[HSE06 ΔSCF on r2SCAN+rVV10 geometries] bare, unpassivated (-111) surface of the monoclinic polymorph of ZrO2, As atom (bonded to 3 H, and to Zr of the surface) of intact adsorbed AsH3, coverage 0.75 per nm² (remark: not checked against measurements): As 3d5/2 BE shift from As with 3 bonded H neighbors in AsH3 vapor = -0.48 eV
[r2SCAN ΔSCF on r2SCAN+rVV10 geometries] bare GaAs (110) substrate, surface As atom (bonded to H and 3 Ga; 0.4 Å below the adsorbate-free surface's top heavy atom) beside the adsorbed product of the step H2 → H* + H* (H2 dissociates at a bond to H), coverage 0.74 per nm² (remark: its lab check passed, but had no case like this; the product may have lower forms): binding energy offset of the arsenic 3d5/2 photoemission peak from the substrate's own peak = 0.69 eV, As 3d5/2 CLS in the initial-state approximation, relative to the substrate peak = 0.27 eV, screening component of the substrate-referenced arsenic 3d5/2 binding-energy shift = 0.42 eV
[HSE06 ΔSCF on r2SCAN+rVV10 geometries] bare InAs (110) substrate, surface As atom (bonded to 3 In, and to In of the adsorbate; 0.3 Å below the adsorbate-free surface's top heavy atom) beside the adsorbed product of the step InMe3 → InMe2* + Me*, coverage 0.64 per nm² (remark: its lab check passed, but had no case like this; the product may have lower forms): binding energy offset of the arsenic 3d5/2 photoemission peak from the substrate's own peak = 0.14 eV
[HSE06 ΔSCF on r2SCAN+rVV10 geometries] α-cristobalite SiO2(101) slab with single (Q3) silanols at a coverage of 4.9 nm⁻², As atom (in a molecule with no bond to the surface; bonded to 3 C) of intact adsorbed AsEt3, coverage 0.61 per nm² (remark: not checked against measurements): core-level As 3d5/2 binding-energy shift (relative to As bonded to 3 C in gaseous AsEt3) = 0.04 eV